Calculations on a sulfur atom occupying an arsenic lattice site (SAs) in In2Ga4As3Sb3 (space group P31m, no. 157) (1 of 9 replaced) with r2SCAN meta-GGA yield a calculated HOMO-LUMO energy gap ΔE_HL of 0.000 eV.

With optB86b-vdW, we obtain for the (010) surface of Mg2ZrO4 (space group C2/m) (6.6 Å film) an EA of 2.3 eV.

With DFT (PBEsol), we obtain for Hf2TiGa2(100) surface (space group P4/mbm, no. 127) (10.4 Å thick film) a net magnetization of 0.3 μB/atom.

With r2SCAN meta-GGA, we obtain for a neutral strontium monovacancy (VSr) in Sr2IrPt3Al4 (space group P-4m2, no. 115) (supercell size: 30 atoms) an average outward breathing displacement of the defect's nearest neighbours of -0.036 Å and a maximum host-atom displacement of 0.090 Å.